At the r2SCAN+rVV10 level, wurtzite Al0.67Sc0.33N with Be on 6.25% of the cation sites and compensating vacancies on 2.08% of the N sites (stress-free, one quasi-random Al29Sc16Be3N47 cell, uniform polarization reversal through the layered hexagonal structure) shows a mean anion travel with respect to the cation sublattice of 1.017 angstrom and an average dynamical charge per anion along the switching path of -3.03 e.
According to r2SCAN+rVV10, polar orthorhombic (Pca21) ZrO2 with La on 6.25% of the cation sites and compensating vacancies on 1.56% of the O sites, with the dopants filling adjacent cation planes in turn, normal to the polar phase's b axis (stress-free, Zr30La2O63 cell, uniform polarization reversal through the tetragonal structure) has a mean anion travel with respect to the cation sublattice of 0.526 angstrom and an average dynamical charge per anion along the switching path of -1.97 e.
According to r2SCAN+rVV10, polar orthorhombic (Pca21) HfO2 ((101) film at -1% biaxial strain, uniform polarization reversal with the polar and spacer layers swapping roles) has a mean anion travel with respect to the cation sublattice of 0.586 angstrom and an average dynamical charge per anion along the switching path of -1.95 e.
According to r2SCAN+rVV10, titanium-doped ZrO₂ in the polar Pca2_1 phase, Ti on 6.25% of cation sites (Zr₃₀Ti₂O₆₄ SQS (one configuration), (111) film strained biaxially by +1%, collective polarization reversal, o-t-o path) has a mean anion travel with respect to the cation sublattice of 0.530 angstrom and an average dynamical charge per anion along the switching path of -1.96 e.
At the r2SCAN+rVV10 level, polar orthorhombic (Pca21) ZrO2 with Ce on 6.25% of the cation sites ((001) film at +1% biaxial strain, one quasi-random Zr30Ce2O64 cell, uniform polarization reversal with oxygen crossing the cation planes, through Pbcm) shows a mean anion travel with respect to the cation sublattice of 0.735 angstrom and an average dynamical charge per anion along the switching path of -2.06 e.
At the r2SCAN+rVV10 level, polar orthorhombic (Pca21) ZrO2 with Sr on 3.12% of the cation sites and compensating vacancies on 1.56% of the O sites ((001) film at +3% biaxial strain, one quasi-random Zr31SrO63 cell, uniform polarization reversal with oxygen crossing the cation planes, through Pbcm) shows a mean anion travel with respect to the cation sublattice of 0.772 angstrom and an average dynamical charge per anion along the switching path of -2.09 e.
According to r2SCAN+rVV10, Gd- and F-doped o-Hf₀.₅Zr₀.₅O₂ (Pca2₁), Gd on 3.12% of cation sites and F on 1.56% of anion sites (σ = 0, Zr₁₆Hf₁₅GdO₆₃F SQS (one configuration), homogeneous P reversal through P4_2/nmc) has a mean anion travel with respect to the cation sublattice of 0.571 angstrom and an average dynamical charge per anion along the switching path of -1.92 e.
According to r2SCAN+rVV10, polar orthorhombic ZrO₂ (space group 29) with cation-site Y at 6.25% and compensating O vacancies on 1.56% of the O sublattice (Zr₃₀Y₂O₆₃ SQS (one configuration), (111) film strained biaxially by -1%, collective polarization reversal, o-t-o path) has a mean anion travel with respect to the cation sublattice of 0.541 angstrom and an average dynamical charge per anion along the switching path of -1.97 e.
At the r2SCAN+rVV10 level, polar orthorhombic Hf₀.₅Zr₀.₅O₂ (space group 29) with cation-site Y at 6.25% and compensating O vacancies on 1.56% of the O sublattice ((001) film, -1% biaxial strain, Hf₁₅Zr₁₅Y₂O₆₃ SQS cell, homogeneous polarization switching via Pbcm with O crossing the cation planes) shows a mean anion travel with respect to the cation sublattice of 0.703 angstrom and an average dynamical charge per anion along the switching path of -1.99 e.
At the r2SCAN+rVV10 level, polar orthorhombic HfO₂ (space group 29) with cation-site Fe at 18.8% and compensating O vacancies on 4.69% of the O sublattice (zero external stress, one special quasi-random Hf₂₆Fe₆O₆₁ cell, domain-wall-free switching with interchange of the spacer and polar layers) (remark: an electronic state is unsure) shows a mean anion travel with respect to the cation sublattice of 0.444 angstrom and an average dynamical charge per anion along the switching path of -1.94 e.
According to r2SCAN+rVV10, polar orthorhombic ZrO₂ (space group 29) with cation-site Gd at 6.25% and compensating O vacancies on 1.56% of the O sublattice ((001) film, 0% biaxial strain, Zr₃₀Gd₂O₆₃ SQS cell, homogeneous polarization switching via Pbcm with O crossing the cation planes) has a mean anion travel with respect to the cation sublattice of 0.738 angstrom and an average dynamical charge per anion along the switching path of -2.01 e.
At the r2SCAN+rVV10 level, polar orthorhombic ZrO₂ (space group 29) with cation-site Ca at 3.12% and compensating O vacancies on 1.56% of the O sublattice ((001) film, -1% biaxial strain, Zr₃₁CaO₆₃ SQS cell, homogeneous polarization switching via Pbcm with O crossing the cation planes) shows a mean anion travel with respect to the cation sublattice of 0.697 angstrom and an average dynamical charge per anion along the switching path of -1.97 e.
According to r2SCAN+rVV10, germanium-doped ZrO₂ in the polar Pca2_1 phase, Ge on 6.25% of cation sites ((001)-oriented film at +1% epitaxial strain, biaxial, one Zr₃₀Ge₂O₆₄ special quasirandom structure, uniform switching in which polar layers become spacers and vice versa) has a mean anion travel with respect to the cation sublattice of 0.436 angstrom and an average dynamical charge per anion along the switching path of -1.90 e.
At the r2SCAN+rVV10 level, polar orthorhombic Hf₀.₅Zr₀.₅O₂ (space group Pca2₁) ((111) film, 0% biaxial strain, Hf₁₆Zr₁₆O₆₄ SQS cell, homogeneous polarization switching via Pbcm with O crossing the cation planes) shows a mean anion travel with respect to the cation sublattice of 0.691 angstrom and an average dynamical charge per anion along the switching path of -2.03 e.
At the r2SCAN+rVV10 level, polar orthorhombic Hf₀.₅Zr₀.₅O₂ (space group 29) with cation-site Al at 6.25% and compensating O vacancies on 1.56% of the O sublattice (Hf₁₅Zr₁₅Al₂O₆₃ SQS (one configuration), (001) film strained biaxially by +2%, collective polarization reversal, o-t-o path) (remark: the tetragonal structure is distorted) shows a mean anion travel with respect to the cation sublattice of 0.405 angstrom and an average dynamical charge per anion along the switching path of -1.87 e.
At the r2SCAN+rVV10 level, wurtzite Zn0.67Mg0.33O with Ge on 2.08% of the cation sites and compensating vacancies on 2.08% of the cation sites (stress-free, one quasi-random Zn30Mg16GeO48 cell, uniform polarization reversal through the layered hexagonal structure) shows a mean anion travel with respect to the cation sublattice of 1.173 angstrom and an average dynamical charge per anion along the switching path of -2.01 e.
According to r2SCAN+rVV10, polar orthorhombic Hf₀.₅Zr₀.₅O₂ (space group 29) with cation-site Sc at 6.25% and compensating O vacancies on 1.56% of the O sublattice (Hf₁₅Zr₁₅Sc₂O₆₃ SQS (one configuration), (111) film strained biaxially by 0%, collective polarization reversal, o-t-o path) has a mean anion travel with respect to the cation sublattice of 0.543 angstrom and an average dynamical charge per anion along the switching path of -1.96 e.
At the r2SCAN+rVV10 level, polar orthorhombic ZrO₂ (space group 29) with cation-site Sc at 6.25% and compensating O vacancies on 1.56% of the O sublattice (Zr₃₀Sc₂O₆₃ SQS (one configuration), (111) film strained biaxially by +2%, collective polarization reversal, o-t-o path) shows a mean anion travel with respect to the cation sublattice of 0.489 angstrom and an average dynamical charge per anion along the switching path of -1.96 e.
At the r2SCAN+rVV10 level, titanium-doped ZrO₂ in the polar Pca2_1 phase, Ti on 9.38% of cation sites (σ = 0, Zr₂₉Ti₃O₆₄ SQS (one configuration), homogeneous P reversal through P4_2/nmc) shows a mean anion travel with respect to the cation sublattice of 0.534 angstrom and an average dynamical charge per anion along the switching path of -1.96 e.
According to r2SCAN+rVV10, polar orthorhombic (Pca21) ZrO2 with Al on 6.25% of the cation sites and compensating vacancies on 1.56% of the O sites ((001) film at -2% biaxial strain, one quasi-random Zr30Al2O63 cell, uniform polarization reversal with oxygen crossing the cation planes, through Pbcm) has a mean anion travel with respect to the cation sublattice of 0.697 angstrom and an average dynamical charge per anion along the switching path of -1.97 e.
According to r2SCAN+rVV10, polar orthorhombic HfO₂ (space group 29) with cation-site Gd at 12.5% and compensating O vacancies on 3.12% of the O sublattice (0 GPa, one Hf₂₈Gd₄O₆₂ quasirandom supercell, spatially uniform +P to −P switching, cross-plane oxygen motion through Pbcm) has a mean anion travel with respect to the cation sublattice of 0.754 angstrom and an average dynamical charge per anion along the switching path of -2.02 e.
According to r2SCAN+rVV10, polar orthorhombic (Pca21) ZrO2 with Mn on 6.25% of the cation sites and compensating vacancies on 3.12% of the O sites (stress-free, one quasi-random Zr30Mn2O62 cell, uniform polarization reversal through the tetragonal structure) has a mean anion travel with respect to the cation sublattice of 0.502 angstrom and an average dynamical charge per anion along the switching path of -1.97 e.
At the r2SCAN+rVV10 level, Nb- and N-doped o-HfO₂ (Pca2₁), Nb on 6.25% of cation sites and N on 3.12% of anion sites (σ = 0, Hf₃₀Nb₂O₆₂N₂ SQS (one configuration), homogeneous P reversal through P4_2/nmc) (remark: the tetragonal structure is distorted) shows a mean anion travel with respect to the cation sublattice of 0.566 angstrom and an average dynamical charge per anion along the switching path of -1.95 e.
At the r2SCAN+rVV10 level, polar orthorhombic (Pca21) HfO2 with Cd on 6.25% of the cation sites and compensating vacancies on 3.12% of the O sites (stress-free, one quasi-random Hf30Cd2O62 cell, uniform polarization reversal with oxygen crossing the cation planes, through Pbcm) shows a mean anion travel with respect to the cation sublattice of 0.679 angstrom and an average dynamical charge per anion along the switching path of -2.01 e.
At the r2SCAN+rVV10 level, wurtzite Al0.75Sc0.25N with Si on 12.5% of the cation sites and compensating vacancies on 4.17% of the cation sites (stress-free, one quasi-random Al28Sc12Si6N48 cell, uniform polarization reversal through the layered hexagonal structure) shows a mean anion travel with respect to the cation sublattice of 1.048 angstrom and an average dynamical charge per anion along the switching path of -3.02 e.
According to r2SCAN+rVV10, Y,Ta-codoped polar orthorhombic ZrO₂ (Pca2₁) with 6.25% Y and 6.25% Ta on the cation sites ((001) film, -2% biaxial strain, Zr₂₈Y₂Ta₂O₆₄ SQS cell, homogeneous polarization switching via Pbcm with O crossing the cation planes) has a mean anion travel with respect to the cation sublattice of 0.687 angstrom and an average dynamical charge per anion along the switching path of -1.96 e.
At the r2SCAN+rVV10 level, polar orthorhombic (Pca2_1) HfO₂, Al on 6.25% of cation sites, Si on 3.12% of cation sites, compensating O vacancies on 1.56% of O sites (σ = 0, Hf₂₉Al₂SiO₆₃ SQS (one configuration), homogeneous P reversal through P4_2/nmc) (remark: the tetragonal structure is distorted) shows a mean anion travel with respect to the cation sublattice of 0.409 angstrom and an average dynamical charge per anion along the switching path of -1.93 e.
At the r2SCAN+rVV10 level, titanium-doped Hf₀.₅Zr₀.₅O₂ in the polar Pca2_1 phase, Ti on 6.25% of cation sites ((001)-oriented film at -3% epitaxial strain, biaxial, one Hf₁₅Zr₁₅Ti₂O₆₄ special quasirandom structure, uniform switching in which polar layers become spacers and vice versa) shows a mean anion travel with respect to the cation sublattice of 0.628 angstrom and an average dynamical charge per anion along the switching path of -2.07 e.
According to r2SCAN+rVV10, germanium-doped Hf₀.₂₅Zr₀.₇₅O₂ in the polar Pca2_1 phase, Ge on 6.25% of cation sites (σ = 0, Zr₂₃Hf₇Ge₂O₆₄ SQS (one configuration), homogeneous P reversal through P4_2/nmc) has a mean anion travel with respect to the cation sublattice of 0.478 angstrom and an average dynamical charge per anion along the switching path of -1.94 e.
According to r2SCAN+rVV10, polar orthorhombic (Pca21) ZrO2 with Mg on 3.12% of the cation sites and compensating vacancies on 1.56% of the O sites ((001) film at 0% biaxial strain, one quasi-random Zr31MgO63 cell, uniform polarization reversal with the polar and spacer layers swapping roles) has a mean anion travel with respect to the cation sublattice of 0.542 angstrom and an average dynamical charge per anion along the switching path of -1.97 e.
At the r2SCAN+rVV10 level, wurtzite GaN alloyed with Ca and Zr at 12.5% and 12.5% of the cation sites, respectively (cell relaxed to zero stress, single Ga₃₆Ca₆Zr₆N₄₈ SQS, all units switched together via the layered hexagonal phase) shows a mean anion travel with respect to the cation sublattice of 1.211 angstrom and an average dynamical charge per anion along the switching path of -3.03 e.
According to r2SCAN+rVV10, germanium-doped wurtzite GaN (18.8% of the cation sites) with 6.25% compensating cation vacancies (cell relaxed to zero stress, single Ga₃₆Ge₉N₄₈ SQS, all units switched together via the layered hexagonal phase) has a mean anion travel with respect to the cation sublattice of 1.272 angstrom and an average dynamical charge per anion along the switching path of -2.98 e.